With r²SCAN, we obtain for LuKCs2F6 (space group I4/m) an electron effective mass of 0.48 electron masses. With r²SCAN, we obtain for Al2Ni3Fe3 (space group Pmmm) a volume of 11.7 Å³ per atom. With r2SCAN shifted to the HSE06 gap with spin–orbit coupling, we obtain for BiBaSe3 (space group P212121) a refractive index at 589 nm (along a) of 3.52, a refractive index at 589 nm (along b) of 3.34 and a refractive index at 589 nm (along c) of 3.35. Calculations on LaSe3 (space group Cmcm) with r2SCAN+rVV10 yield a states at the Fermi level of 0.18 per eV per atom. Calculations on C7H6N2S (space group P21/m) with r2SCAN+rVV10 yield an electron effective mass of 8.10 electron masses. With r²SCAN, we obtain for AgPtPdMg (space group Pmmm) a shear modulus of 52.6 GPa, a Young's modulus of 141 GPa, a Poisson ratio of 0.33, a density of 11.4 g/cm³, a hydrostatic bulk modulus of 142 GPa and a universal anisotropy index of 1.4. With r2SCAN+rVV10, we obtain for Ag2KCl3 (space group Cmcm) an energy above hull of 84 meV/atom, a cohesive energy of 2.99 eV/atom and a density of 3.60 g/cm³. Calculations on In2Au6La (space group Immm) with r²SCAN yield an interband ε2 (0.5 eV) of 93, an interband ε2 (0.75 eV) of 70, an interband ε2 (1 eV) of 44, an interband ε2 (1.25 eV) of 31, an interband ε2 (1.5 eV) of 23 and an interband ε2 (2 eV) of 18.